{"formula": "Co2NiSi6", "sg": "Immm", "xc": "r2SCAN meta-GGA", "remark": "doubtful: it includes the strain energy of another functional's geometry", "ΔHf [eV atom⁻¹]": -0.43}
{"formula": "SnGeO4", "sg": "Pmn2_1", "xc": "r2SCAN meta-GGA", "remark": "doubtful: it includes the strain energy of another functional's geometry", "ΔHf [eV atom⁻¹]": -1.83}
{"formula": "Zn2GeSiN4", "sg": "P2_1", "xc": "DFT-LDA", "ΔHf [eV atom⁻¹]": -0.86}
{"formula": "Sn2SiGeSe6S2", "case": "sheet", "xc": "DFT-LDA", "remark": "doubtful: it includes the strain energy of another functional's geometry", "ΔHf [eV atom⁻¹]": -0.26}